At the DFT-r2SCAN level, BaCa2Cd6P6 in #162 shows an E_g(r2SCAN)/⟨m_e*⟩ of 8.1 eV/mₑ.